Calculated properties

When MgHg2Cd2Te5 (I-4m2) is calculated with r²SCAN, the formation energy from the elements is -0.52 eV atom⁻¹.
We ran r²SCAN on zinc-blende GeC (F-43m) and found that its formation energy from the elements is 0.39 eV atom⁻¹.
We ran r²SCAN on quartz-type boron arsenate and found that its formation energy from the elements is -1.79 eV atom⁻¹.
When ScSbS3 (P21/m) is calculated with r2SCAN+D4, the formation energy from the elements is -1.22 eV atom⁻¹.